crystal; system; functional; remark; shortest C–O bond length [Å]; longest C–O bond length [Å]; C–C bond length [Å]; vertical distance above the highest heavy atom of the adsorbate-free surface [Å]
silylated SiO2 (α-cristobalite, (101) face) with 2.4 –OSi(CH₃)₃ and 2.4 residual OH per nm²; "C atom (in a molecule with no bond to the surface; bonded to 2 O and C) of intact adsorbed tBuCOOH, coverage 0.61 per nm²"; r2SCAN+rVV10; "one of several forms of this termination; at best metastable, as a reacted form is lower"; 1.22; 1.34; 1.52; -0.3